Calculated properties

V_O–2H complex near the interface of a-HfO2 on a-SiO2, 2.0 Å deep in a-HfO2, measured from interface 1; HSE06 hybrid DFT (remark: one site in one model; the defect moves or rebonds away from this site; a lower structure may be missing; the passivant doesn't stay bonded at the defect; an unsure charge correction; not checked against measurements); binding energy, positive = bound, referenced to 2 separate H interstitial atoms 3.8 Å into the amorphous HfO2, at EF = EV(a-HfO2) -1.90 eV